With HSE06, we obtain for neutral $\mathrm{Sb_{i}}$ in orthorhombic As$_3$Ga$_6$In$_2$Sb$_5$ [Fmm2] (32-atom supercell) a theoretical HOMO-LUMO energy gap ΔE$_{HL}$ of 0.000 eV.
Calculations on monoclinic Al$_4$As$_2$BiGa$_8$Sb$_9$ [Pm] (small pair separation) with HSE06 yield a theoretical HOMO-LUMO energy gap ΔE$_{HL}$ of 0.116 eV.
With PBEsol, we obtain for trigonal Ge$_5$Si$_6$Sn$_5$ [P3m1] a theoretical HOMO-LUMO energy gap ΔE$_{HL}$ of 0.000 eV.
With PBEsol, we obtain for $\mathrm{Co_{Al}}$ in tetragonal AgAlCd$_2$Te$_4$ [I-42m] (site fraction 1/4) a theoretical HOMO-LUMO energy gap ΔE$_{HL}$ of 0.000 eV.
Calculations on $\mathrm{Si_{Ga}}$ in triclinic As$_4$B$_2$GaIn [P1] (site fraction 1/4) with LDA yield a theoretical HOMO-LUMO energy gap ΔE$_{HL}$ of 0.000 eV.
Calculations on Mn substituting for Cr in Sc2CrH6 [Fm-3m] (1 in 4) with HSE06 yield a theoretical HOMO-LUMO energy gap ΔE$_{HL}$ of 0.000 eV.
With HSE06, we obtain for a neutral O vacancy (site 1 of 3) in Sr2CuB2O6 [P21/c] (44-atom cell) a theoretical HOMO-LUMO energy gap ΔE$_{HL}$ of 2.558 eV, a cell spin magnetic moment of 2 μ_B and a highest spin moment of any atom of 0.730 μ_B.
Calculations on a neutral Cd interstitial in Cd5ZnS3Te3 [Cm] (36-atom cell) with LDA yield a theoretical HOMO-LUMO energy gap ΔE$_{HL}$ of 0.000 eV.